- L21 Ni2ZnGe: r2SCAN bulk modulus 177 GPa
- SbBr3Cl4 (C2/m): optB86b-vdW atomic volume 30.5 Å³ per atom
- HfTi2O6 (P321), without spin polarization: r²SCAN+rVV10 theoretical density 6.30 g/cm³, E_coh 7.26 eV/atom
- LiSiON (Pca21): HSE06 computed lowest direct bandgap 7.21 eV